DFT results

When an adatom of Si on free-standing monolayer 1T-HfS2 is calculated with r2SCAN+rVV10, the equilibrium charge state at midgap is 2 e.